Simulation summary

Q: What does DFT (PBEsol) give for Mo₃Al₈ in C2/m, no. 12?
A: The N(E) within ~0.4 eV of E_F is 0.202 states/eV per atom.